At the r2SCAN+U level, monoclinic Gd2V2O7 in C2 shows a density-of-states mass of conduction electrons of 8.1 mₑ, a conduction-band effective DOS at 300 K of 5.8e+20 cm^-3, a ΔE to next CB (same spin) of 0.01 eV, an exchange splitting between the conduction band minima of the two spin channels of 1.00 eV, a mh* of 4.3 mₑ and a hole density-of-states effective mass of 3.0 mₑ.
According to r2SCAN+rVV10, monoclinic Ba2Pd6BiSb in C2/m has a Bi 6p electron count per atom (filled states) of 3.7, a bismuth 6p band centre (filled states only, Fermi level at zero) of -3.11 eV, a Sb 5s electron count per atom (filled states) of 1.5, an antimony 5s band centre (filled states only, Fermi level at zero) of -10.28 eV, a Sb 5p electron count per atom (filled states) of 3.7 and an antimony 5p band centre (filled states only, Fermi level at zero) of -3.51 eV.
According to r2SCAN, monoclinic Sr2UO5 in P21/c has a shortest U–O distance of 1.97 Å and a shortest Sr–O distance of 2.44 Å.
At the r2SCAN level, tetragonal Ba3Mg2Zn in P4/mmm shows a second-order elastic constant C11 of 29.0 GPa, a second-order elastic constant C12 of 11.0 GPa, a second-order elastic constant C13 of 14.3 GPa, a second-order elastic constant C33 of 27.1 GPa, a second-order elastic constant C44 of 17.8 GPa and a second-order elastic constant C66 of 16.8 GPa.
At the r2SCAN level, orthorhombic La4FeIn in Immm shows a Fe-site Vzz of -2.21 ×10²¹ V/m², an electric field gradient asymmetry η at the iron nucleus of 0.86, an In-site Vzz of -3.35 ×10²¹ V/m², an electric field gradient asymmetry η at the indium nucleus of 0.12, an In quadrupolar coupling magnitude of 62.6 MHz and a highest-frequency In NQR line of 10.4 MHz.
According to r2SCAN, WMo2PtN in P4/mmm has a spectral position of the reflectivity minimum of 570 nm and a dip reflectance of 53 %.
At the r2SCAN level, monoclinic HfNiZn11 in C2/m shows a calculated energy gap of 0.00 eV.
At the r2SCAN level, rhombohedral Ca3TeO6 in R-3 shows a Te-site Vzz of -1.31 ×10²¹ V/m², an electric field gradient asymmetry η at the tellurium nucleus of 0.00, an O-site Vzz of 9.98 ×10²¹ V/m², an electric field gradient asymmetry η at the oxygen nucleus of 0.18, an O quadrupolar coupling magnitude of 6.18 MHz and a highest-frequency O NQR line of 1.84 MHz.